Relaxed structures from a DFT study of these cases:
- a single Rh adatom on Si(111), with one CH3 on each top Si atom
- a 2-atom Rh cluster on Si(111), with one CH3 on each top Si atom
- a 3-atom Rh cluster on Si(111), with one CH3 on each top Si atom
- a 4-atom Rh cluster on Si(111), with one CH3 on each top Si atom
- a 5-atom Rh cluster on Si(111), with one CH3 on each top Si atom
- a 6-atom Rh cluster on Si(111), with one CH3 on each top Si atom

They can include metastable forms and reference structures, such as a clean host or a free molecule. Learned potentials proposed many of the starting structures, and made any amorphous part.

A slab (C9H36Rh6Si54, net moment 0.4 μB), relaxed in r2SCAN+rVV10 with the first 27 atoms held:
105
Lattice="11.531 0 0 -5.7655 9.9861 0 0 0 29.4" pbc="T T F"
H 1.919 1.111 2
H 5.762 1.111 2
H 9.606 1.111 2
H -0.003 4.44 2
H 3.841 4.44 2
H 7.684 4.44 2
H -1.925 7.769 2
H 1.919 7.769 2
H 5.762 7.769 2
Si 1.919 1.111 3.496
Si 5.762 1.111 3.496
Si 9.606 1.111 3.496
Si -0.003 4.44 3.496
Si 3.841 4.44 3.496
Si 7.684 4.44 3.496
Si -1.925 7.769 3.496
Si 1.919 7.769 3.496
Si 5.762 7.769 3.496
Si 3.841 0.002 4.28
Si 7.684 0.002 4.28
Si 11.528 0.002 4.28
Si 1.919 3.33 4.28
Si 5.762 3.33 4.28
Si 9.606 3.33 4.28
Si -0.003 6.659 4.28
Si 3.841 6.659 4.28
Si 7.684 6.659 4.28
Si 0.043 0.027 6.634
Si 3.842 0.031 6.627
Si -1.917 3.345 6.633
Si 5.719 3.292 6.625
Si 1.969 3.391 6.608
Si 3.83 6.533 6.596
Si -0.026 6.634 6.638
Si 1.98 9.729 6.59
Si -3.868 6.707 6.652
Si 7.499 1.911 7.34
Si 3.967 8.703 7.369
Si -0.048 8.855 7.424
Si 3.812 2.235 7.468
Si 0.116 2.442 7.536
Si 1.888 5.576 7.485
Si -3.814 8.93 7.491
Si -1.927 5.653 7.558
Si 5.742 5.668 7.555
Rh 9.749 1.161 7.816
Rh 7.634 4.207 7.818
Rh 7.729 0.329 9.497
Rh -1.755 3.544 9.518
Si 7.706 2.59 9.707
Si 3.892 8.833 9.689
Rh 0 0.299 9.796
Si 3.817 2.406 9.818
Si 1.892 5.775 9.842
Si -0.059 9.077 9.763
Si 0.425 2.634 9.854
Si -1.923 5.929 9.902
Si 5.567 6.037 9.903
Si -3.702 9.022 9.853
Rh 5.792 3.745 9.968
Si 1.895 8.014 10.631
Si 5.785 1.341 10.689
Si 9.649 1.384 10.67
Si 2.062 1.239 10.822
Si 3.741 4.732 10.786
Si -0.003 4.759 10.792
Si 7.742 4.84 10.812
Si -1.837 8.054 10.788
Si 5.867 8.113 10.863
C 1.922 8.004 12.529
C 5.818 1.252 12.585
C 9.579 1.371 12.564
C 2.071 1.275 12.716
C 0.006 4.684 12.686
C 3.662 4.699 12.686
C 7.85 4.748 12.706
C -1.854 8.053 12.677
C 5.799 7.992 12.75
H 9.204 0.408 12.918
H 6.845 1.317 12.949
H 1.345 7.163 12.92
H 2.945 7.906 12.898
H 1.502 8.927 12.929
H 5.383 0.33 12.974
H 10.585 1.507 12.968
H 5.263 2.099 12.993
H 8.937 2.16 12.961
H -0.594 3.838 13.024
H 3.152 3.803 13.044
H -2.497 7.247 13.036
H 1.555 0.394 13.103
H 3.08 1.302 13.13
H 1.53 2.155 13.072
H 7.379 3.833 13.068
H 1.021 4.557 13.063
H 4.681 4.676 13.08
H -2.659 4.798 13.082
H -0.41 5.591 13.128
H 3.148 5.569 13.096
H 7.287 5.588 13.123
H 5.244 7.106 13.065
H -0.85 7.892 13.071
H -2.233 8.996 13.071
H 6.802 7.936 13.177
H 5.306 8.876 13.16

A slab (C9H36Rh6Si54), relaxed in PBEsol with the first 27 atoms held:
105
Lattice="11.531 0 0 -5.7655 9.9861 0 0 0 29.4" pbc="T T F"
H 1.919 1.111 2
H 5.762 1.111 2
H 9.606 1.111 2
H -0.003 4.44 2
H 3.841 4.44 2
H 7.684 4.44 2
H -1.925 7.769 2
H 1.919 7.769 2
H 5.762 7.769 2
Si 1.919 1.111 3.496
Si 5.762 1.111 3.496
Si 9.606 1.111 3.496
Si -0.003 4.44 3.496
Si 3.841 4.44 3.496
Si 7.684 4.44 3.496
Si -1.925 7.769 3.496
Si 1.919 7.769 3.496
Si 5.762 7.769 3.496
Si 3.841 0.002 4.28
Si 7.684 0.002 4.28
Si 11.528 0.002 4.28
Si 1.919 3.33 4.28
Si 5.762 3.33 4.28
Si 9.606 3.33 4.28
Si -0.003 6.659 4.28
Si 3.841 6.659 4.28
Si 7.684 6.659 4.28
Si 0.051 0.012 6.635
Si 7.821 0.231 6.597
Si 5.655 3.339 6.633
Si -1.825 3.359 6.598
Si 1.841 3.382 6.597
Si -0.068 6.621 6.614
Si 7.588 6.58 6.628
Si 3.743 6.743 6.642
Si -1.783 9.8 6.586
Si 7.723 2.53 7.418
Si 3.465 1.849 7.482
Si 0.025 2.208 7.473
Si -2.043 5.508 7.485
Si 5.641 5.645 7.526
Si 1.843 5.661 7.517
Si -3.898 8.781 7.48
Si 3.871 8.956 7.457
Si 0.535 8.74 7.562
Rh 5.768 1.141 7.767
Rh 3.73 4.136 7.867
Rh -1.614 7.911 7.979
Rh 3.792 0.218 9.532
Rh 1.732 9.924 9.529
Rh 5.713 3.327 9.595
Si 7.899 2.37 9.715
Si -0.055 2.233 9.821
Si 3.446 2.556 9.792
Si 3.838 8.809 9.82
Si -4.042 8.881 9.835
Si -2.009 5.527 9.853
Si 1.873 5.631 9.88
Si 5.79 5.736 9.877
Si -0.189 8.572 9.898
Si 5.7 1.166 10.6
Si -0.049 4.462 10.608
Si 9.596 1.044 10.65
Si 1.817 1.122 10.726
Si -2.195 7.722 10.73
Si 7.602 4.485 10.766
Si 3.843 4.654 10.764
Si 1.863 7.804 10.796
Si 5.676 7.842 10.806
C 5.718 1.143 12.496
C 9.554 1.117 12.547
C -0.058 4.465 12.514
C 1.825 1.162 12.623
C -2.145 7.776 12.633
C 7.638 4.453 12.662
C 3.853 4.578 12.666
C 1.924 7.808 12.695
C 5.656 7.849 12.697
H 5.943 0.132 12.873
H 8.52 1.015 12.911
H 4.723 1.435 12.875
H 6.464 1.844 12.903
H 9.96 2.075 12.907
H 0.637 3.709 12.912
H -1.065 4.25 12.907
H 0.253 5.451 12.895
H 2.403 0.313 13.02
H 10.153 0.304 12.985
H 0.8 1.106 13.023
H 2.288 2.092 12.989
H 8.218 3.593 13.031
H 4.44 3.708 13
H -1.48 6.985 13.013
H -1.755 8.751 12.965
H 6.614 4.373 13.06
H 2.826 4.479 13.053
H 8.098 5.372 13.059
H 4.303 5.485 13.101
H 2.508 6.956 13.076
H 6.252 7.006 13.082
H -3.147 7.634 13.068
H 0.903 7.732 13.103
H 4.628 7.753 13.079
H 2.372 8.741 13.071
H 6.088 8.786 13.083

A slab (C9H36Rh6Si54), relaxed in rev-vdW-DF2 with the first 27 atoms held:
105
Lattice="11.531 0 0 -5.7655 9.9861 0 0 0 29.4" pbc="T T F"
H 1.919 1.111 2
H 5.762 1.111 2
H 9.606 1.111 2
H -0.003 4.44 2
H 3.841 4.44 2
H 7.684 4.44 2
H -1.925 7.769 2
H 1.919 7.769 2
H 5.762 7.769 2
Si 1.919 1.111 3.496
Si 5.762 1.111 3.496
Si 9.606 1.111 3.496
Si -0.003 4.44 3.496
Si 3.841 4.44 3.496
Si 7.684 4.44 3.496
Si -1.925 7.769 3.496
Si 1.919 7.769 3.496
Si 5.762 7.769 3.496
Si 3.841 0.002 4.28
Si 7.684 0.002 4.28
Si 11.528 0.002 4.28
Si 1.919 3.33 4.28
Si 5.762 3.33 4.28
Si 9.606 3.33 4.28
Si -0.003 6.659 4.28
Si 3.841 6.659 4.28
Si 7.684 6.659 4.28
Si 0.058 0.016 6.646
Si 7.819 0.21 6.605
Si 5.688 3.335 6.639
Si -1.82 3.368 6.613
Si 1.845 3.382 6.611
Si -0.045 6.634 6.634
Si 7.593 6.577 6.643
Si -1.803 9.819 6.59
Si 3.755 6.749 6.653
Si 7.743 2.505 7.439
Si 0.026 2.214 7.499
Si -2.029 5.521 7.519
Si 5.643 5.647 7.546
Si -3.907 8.776 7.513
Si 3.884 8.96 7.47
Si 3.435 1.825 7.554
Si 1.859 5.66 7.56
Si 0.564 8.745 7.652
Rh 5.753 1.139 7.815
Rh 3.75 4.108 7.885
Rh -1.598 7.941 7.995
Rh 3.785 0.215 9.63
Si 7.865 2.371 9.749
Rh 5.664 3.289 9.719
Rh 1.664 9.933 9.676
Si 3.8 8.829 9.846
Si -0.078 2.231 9.863
Si 3.381 2.559 9.864
Si -2.039 5.514 9.907
Si 1.846 5.637 9.94
Si 5.752 5.714 9.92
Si -4.061 8.865 9.883
Si -0.225 8.534 9.99
Si 9.564 1.058 10.708
Si -0.073 4.457 10.665
Si 1.774 1.105 10.801
Si 5.652 1.159 10.782
Si 7.571 4.479 10.831
Si -2.232 7.699 10.819
Si 5.632 7.836 10.829
Si 3.798 4.649 10.853
Si 1.841 7.796 10.892
C 9.545 1.121 12.615
C -0.078 4.463 12.581
C 5.668 1.144 12.686
C 1.782 1.158 12.707
C 7.625 4.444 12.737
C -2.178 7.757 12.732
C 5.626 7.837 12.733
C 3.809 4.587 12.765
C 1.9 7.793 12.8
H 10.125 0.291 13.042
H 8.514 1.041 12.986
H 9.978 2.062 12.983
H 0.616 3.711 12.98
H -1.081 4.249 12.978
H 0.233 5.448 12.959
H 5.901 0.139 13.07
H 2.348 0.305 13.109
H 0.762 1.123 13.115
H 4.679 1.439 13.071
H 6.413 1.848 13.085
H 2.262 2.081 13.064
H 8.188 3.571 13.098
H 4.377 3.708 13.103
H 6.606 4.382 13.143
H 8.106 5.347 13.138
H -1.517 6.965 13.114
H 6.213 6.987 13.111
H 4.604 7.755 13.127
H -1.779 8.728 13.057
H 6.074 8.763 13.119
H 2.784 4.512 13.157
H 4.278 5.483 13.196
H 2.463 6.936 13.195
H -3.175 7.623 13.175
H 0.875 7.739 13.199
H 2.358 8.718 13.176

A slab (C9H36Rh6Si54), relaxed in PBEsol with the first 27 atoms held:
105
Lattice="11.531 0 0 -5.7655 9.9861 0 0 0 29.4" pbc="T T F"
H 1.919 1.111 2
H 5.762 1.111 2
H 9.606 1.111 2
H -0.003 4.44 2
H 3.841 4.44 2
H 7.684 4.44 2
H -1.925 7.769 2
H 1.919 7.769 2
H 5.762 7.769 2
Si 1.919 1.111 3.496
Si 5.762 1.111 3.496
Si 9.606 1.111 3.496
Si -0.003 4.44 3.496
Si 3.841 4.44 3.496
Si 7.684 4.44 3.496
Si -1.925 7.769 3.496
Si 1.919 7.769 3.496
Si 5.762 7.769 3.496
Si 3.841 0.002 4.28
Si 7.684 0.002 4.28
Si 11.528 0.002 4.28
Si 1.919 3.33 4.28
Si 5.762 3.33 4.28
Si 9.606 3.33 4.28
Si -0.003 6.659 4.28
Si 3.841 6.659 4.28
Si 7.684 6.659 4.28
Si 3.84 0.024 6.616
Si 9.53 3.241 6.628
Si 5.702 3.272 6.632
Si 1.888 3.367 6.63
Si 3.801 6.428 6.593
Si -0.061 6.663 6.63
Si 7.609 6.665 6.642
Si 2.052 9.782 6.567
Si 5.742 9.918 6.624
Si 3.96 8.593 7.4
Si 0.005 8.896 7.371
Si 3.774 2.236 7.46
Si 1.818 5.569 7.507
Si -3.832 8.91 7.47
Si 0.124 2.266 7.61
Rh 7.618 4.224 7.642
Si 7.302 1.85 7.691
Si 5.709 5.724 7.726
Si -1.97 5.752 7.666
Rh 9.584 1.121 7.777
Rh -1.46 3.698 9.011
Si 3.878 9.345 9.623
Si 0.052 9.425 9.645
Rh 5.704 4.106 9.717
Rh 0.038 0.869 9.777
Rh 7.697 0.874 9.843
Si 3.838 2.643 9.774
Si 0.732 3.141 9.795
Si 1.857 6.094 9.83
Si -3.749 9.304 9.81
Si 7.887 3.245 9.874
Si -2.063 6.188 9.97
Si 5.502 6.504 9.978
Si 1.938 8.369 10.612
Si -0.084 5.113 10.745
Si -1.772 8.433 10.708
Si 5.818 1.865 10.802
Si 9.716 1.87 10.794
Si 3.755 5.09 10.761
Si 2.105 1.52 10.86
Si 5.798 8.653 10.868
Si 7.424 5.413 10.956
C 1.941 8.288 12.511
C -0.121 5.058 12.64
C -1.774 8.494 12.602
C 5.716 1.841 12.695
C 9.732 2.001 12.69
C 3.646 5.008 12.654
C 2.108 1.583 12.752
C 5.735 8.545 12.761
C 7.523 5.345 12.852
H 1.369 7.423 12.883
H 2.974 8.201 12.884
H 1.507 9.211 12.924
H 9.042 2.784 13.042
H 3.096 4.113 12.986
H -0.864 4.332 12.999
H 0.864 4.781 13.046
H -0.398 6.05 13.032
H -2.44 7.709 12.995
H -0.761 8.317 12.997
H -2.126 9.466 12.977
H 5.422 0.846 13.066
H 9.359 1.037 13.076
H 6.716 2.065 13.102
H -0.795 2.177 13.104
H 1.574 2.493 13.071
H 5.004 2.59 13.076
H 4.657 4.967 13.088
H 3.127 5.893 13.056
H 5.199 7.638 13.081
H 1.555 0.719 13.151
H 3.119 1.597 13.186
H 6.856 4.553 13.229
H 8.549 5.12 13.184
H -4.779 8.51 13.182
H 5.221 9.426 13.173
H 7.214 6.296 13.312

A slab (C9H36Rh6Si54), relaxed in rev-vdW-DF2 with the first 27 atoms held:
105
Lattice="11.531 0 0 -5.7655 9.9861 0 0 0 29.4" pbc="T T F"
H 1.919 1.111 2
H 5.762 1.111 2
H 9.606 1.111 2
H -0.003 4.44 2
H 3.841 4.44 2
H 7.684 4.44 2
H -1.925 7.769 2
H 1.919 7.769 2
H 5.762 7.769 2
Si 1.919 1.111 3.496
Si 5.762 1.111 3.496
Si 9.606 1.111 3.496
Si -0.003 4.44 3.496
Si 3.841 4.44 3.496
Si 7.684 4.44 3.496
Si -1.925 7.769 3.496
Si 1.919 7.769 3.496
Si 5.762 7.769 3.496
Si 3.841 0.002 4.28
Si 7.684 0.002 4.28
Si 11.528 0.002 4.28
Si 1.919 3.33 4.28
Si 5.762 3.33 4.28
Si 9.606 3.33 4.28
Si -0.003 6.659 4.28
Si 3.841 6.659 4.28
Si 7.684 6.659 4.28
Si 3.844 0.035 6.628
Si 9.541 3.25 6.635
Si 5.708 3.272 6.639
Si 1.894 3.368 6.649
Si 3.81 6.44 6.608
Si -0.059 6.657 6.645
Si 2.033 9.793 6.57
Si 5.733 9.919 6.626
Si 7.617 6.69 6.659
Si 3.941 8.607 7.411
Si 0 8.887 7.391
Si 3.785 2.244 7.497
Si 1.83 5.578 7.537
Si -3.831 8.938 7.495
Si 0.138 2.256 7.642
Si 7.274 1.842 7.726
Rh 7.628 4.232 7.658
Si -1.97 5.789 7.73
Rh 9.57 1.142 7.795
Si 5.72 5.749 7.755
Rh -1.444 3.708 9.029
Si 3.865 9.351 9.645
Si 0.069 9.419 9.671
Si 3.857 2.635 9.833
Si 0.736 3.197 9.838
Rh 5.712 4.119 9.77
Si -3.77 9.361 9.847
Rh -0.012 0.932 9.865
Rh 7.676 0.92 9.903
Si 7.914 3.292 9.924
Si 1.869 6.109 9.878
Si -2.05 6.266 10.037
Si 5.532 6.522 10.029
Si 1.948 8.384 10.665
Si 3.775 5.131 10.829
Si -0.089 5.167 10.805
Si -1.787 8.515 10.759
Si 2.083 1.579 10.923
Si 5.818 1.897 10.909
Si 9.677 1.901 10.921
Si 5.787 8.686 10.91
Si 7.454 5.444 11.022
C 1.957 8.35 12.575
C -0.104 5.106 12.71
C 3.668 5.065 12.733
C -1.779 8.575 12.664
C 2.088 1.647 12.824
C 5.752 1.904 12.813
C 9.706 2.056 12.824
C 5.723 8.572 12.812
C 7.538 5.381 12.929
H 2.989 8.295 12.949
H 1.404 7.489 12.977
H 1.506 9.275 12.962
H -2.066 9.561 13.05
H 1.516 2.531 13.143
H 3.116 4.178 13.075
H -0.878 4.422 13.076
H 0.867 4.779 13.107
H 3.156 5.953 13.128
H -0.325 6.107 13.108
H 5.198 7.661 13.133
H -2.489 7.832 13.058
H -0.78 8.332 13.052
H 1.575 0.763 13.227
H 5.485 0.911 13.205
H 9.323 1.1 13.218
H 6.756 2.147 13.192
H -0.818 2.218 13.23
H 5.04 2.643 13.205
H 9.034 2.85 13.182
H 4.677 5.024 13.166
H -4.793 8.549 13.233
H 5.201 9.446 13.226
H 3.093 1.705 13.26
H 6.893 4.574 13.305
H -2.966 5.188 13.269
H 7.202 6.323 13.386
